When Hg4SeS3 (P-43m, no. 215) is calculated with SevenNet-0 (machine-learned potential), the ω_max(Γ) of the simulation cell is 239.6 1/cm and the energy relative to the composition-weighted average of HgS and HgSe in their F-43m forms is 3.300 meV atom⁻¹.

We ran WC on neutral V_Se (site 2 of 2) in a sheet of Ga6Se3Te2S (cell size N_atoms = 36) and found that its computed max. energy gap near EF is 0.779 eV and its computed energy gap between occupied and unoccupied states is 0.779 eV.